Simulation summary

underdense amorphous InGaZnO₄ of density 5.24 g/cm³, H atom (neighbours Zn at 1.62 Å (which has 3 O), Ga at 1.67 Å (3 O); nearest O at 2.49 and 2.74 Å) at an O vacancy holding one H (charge +1; as H on metal; the missing O was bonded to 1 Ga and 2 Zn; nearest metals Ga at 1.6 Å, Zn at 2.0 Å, Zn at 2.1 Å, Zn at 3.4 Å and Ga at 3.6 Å) | LAK on r2SCAN geometries (remark: such values missed their lab check, which had only other elements; a learned potential made the glass) | C_Q(²H): 0.094 MHz | quadrupolar asymmetry: 0.28